| formula | system | theory | remark | result |
|---|---|---|---|---|
| β-Si<sub>3</sub>N<sub>4</sub>(0001) with 6.0 NH<sub>2</sub> and 6.0 NH groups per nm², F-substituted at 4.0 NH<sub>2</sub> sites per nm² | one impact of a neutral 50 eV Ar atom, incident along the normal, aimed at a point 0.1 Å from the highest Si atom, on a line that passes 0.54 Å from H 0.8 Å above the top and 0.95 Å from N at the top, slab at 0 K, depths below the host's highest atom, negative above it | r2SCAN molecular dynamics | one trajectory, not a mean | kinetic energy of the slab (at 29.5 fs) 16.43 eV; kinetic energy of the slab (at 31.7 fs) 16.42 eV; kinetic energy of the slab (at 57.2 fs) 15.02 eV; kinetic energy of the slab (at 74.9 fs) 15.46 eV; kinetic energy of the slab (at 92.5 fs) 14.74 eV; kinetic energy of the slab (at 126 fs) 12.76 eV |
| adsorbate-free amorphous Al<sub>2</sub>O<sub>3</sub> | one impact of a neutral 50 eV Ar atom, incident along the normal, on a line that passes 0.79 Å from O 0.6 Å below the top and 0.88 Å from Al 1.2 Å below the top, slab at 0 K, depths below the host's highest atom, negative above it | r2SCAN molecular dynamics | one trajectory, not a mean; a learned potential made the glass | kinetic energy of the slab (at 31.6 fs) 29.49 eV; kinetic energy of the slab (at 52.6 fs) 21.21 eV; kinetic energy of the slab (at 79.8 fs) 16.90 eV; kinetic energy of the slab (at 101.3 fs) 18.30 eV; kinetic energy of the slab (at 139.3 fs) 18.00 eV; kinetic energy of the slab (at 157.9 fs) 17.60 eV |
| bare monoclinic HfO2(-111) | one impact of a neutral 50 eV Ne atom, incident along the normal, aimed at a point 0.1 Å from the highest Hf atom, on a line that passes 1.69 Å from O at the top and 0.10 Å from Hf 0.9 Å below the top, slab at 0 K, depths below the host's highest atom, negative above it | r2SCAN molecular dynamics | the pseudopotentials make the closest collision's repulsion too high; the total energy wasn't well conserved; one trajectory, not a mean | kinetic energy of the slab (at 491.1 fs) 5.70 eV |
| bare MgO(100) slab | one impact of a neutral 50 eV Ar atom, incident along the normal, on a line that passes 0.62 Å from O at the top and 1.48 Å from Mg at the top, slab at 0 K, depths below the host's highest atom, negative above it | r2SCAN molecular dynamics | one trajectory, not a mean | kinetic energy of the slab (at 306.1 fs) 9.25 eV; kinetic energy of the slab (at 348.1 fs) 8.64 eV |
| Br-passivated 2×1 Si(100) surface with each dimer atom capped by a single Br | one impact of a neutral 25 eV F atom, incident along the normal, on a line that passes 0.93 Å from Br 2.1 Å above the top and 0.70 Å from Si at the top, slab at 0 K, depths below the host's highest atom, negative above it | r2SCAN molecular dynamics | one trajectory, not a mean | kinetic energy of the slab (at 26.1 fs) 5.12 eV; kinetic energy of the slab (at 30.4 fs) 5.11 eV; kinetic energy of the slab (at 44.7 fs) 8.03 eV; kinetic energy of the slab (at 68.4 fs) 17.45 eV; kinetic energy of the slab (at 160 fs) 6.49 eV; kinetic energy of the slab (at 363.5 fs) 8.79 eV |